phenacite-type Ge3N4 was studied in PBEsol, where its calculated energy gap equals 1.91 eV. Within optB88-vdW, CaMg5SnGeO2 [#38] is found to have a calculated energy gap of 0.00 eV. Zr3WRu2Si3 [Amm2] (+1% biaxial strain in the (100) plane) was studied in PBE, where its calculated energy gap equals 0.00 eV. BrF3 [Cmc21] was studied in PBE0, where its calculated energy gap equals 4.50 eV. VGe2Sb [#156] (at p = 2 GPa) was studied in rev-vdW-DF2, where its calculated energy gap equals 0.00 eV. Within PBE+SOC, MgGePBi [#160] (+0.8% uniaxial strain parallel to [1-100]) is found to have a calculated energy gap of 0.00 eV. Within PBE, Ga3P2As [#156] (in the In3P2As lattice) is found to have a calculated energy gap of 0.00 eV. SrCo2Ge2 [#139] was studied in MS2, where its calculated energy gap equals 0.00 eV. Within PBE, Nb2IrNiSi2 [#166] is found to have a calculated energy gap of 0.00 eV. Within r2SCAN, TaNb3Se8 [#65] is found to have a calculated energy gap of 0.00 eV. Al2AsSb [#160] was studied in PBEsol0, where its calculated energy gap equals 1.81 eV. Within HSE06@PBE, ZnSnN2 [#166] (in the ZnGeN2 lattice) is found to have a calculated energy gap of 2.78 eV.